Computed values

- tin(II) chloride fluoride (SnClF) [Pnma]: rev-vdW-DF2 density 4.28 g/cm³, energy above competing phases -9 meV/atom
- LiFeSi2O6 [C2/c]: r2SCAN+U shear modulus 66 GPa, Young's modulus 167 GPa
- Tm2Sn2O7 [Fd-3m]: r2SCAN (remark: 4f levels left out) calculated band gap 3.5 eV
- Co7Pt6 [R-3m]: r2SCAN formation energy -0.1 eV/atom
- NdBi3O6 [R3]: r2SCANh, of the electrons alone, at long wavelengths birefringence 0.041, refractive index 2.317
- A15 Nb3Sb: the Boltzmann equation for a metal (r2SCAN, scaled by Ziman's formula, with PBEsol's spin-orbit correction) phonon-limited resistivity at 77 K by Ziman's formula in r2SCAN, with any correction for spin-orbit coupling 9.63 μΩ cm
- BaSn2P2 [R-3m]: HSE06 formation energy -0.5 eV/atom
- As2SeS2 [P21/c]: r2SCAN+rVV10 density 4.04 g/cm³, energy above competing phases 20 meV/atom, cohesive energy 3.15 eV/atom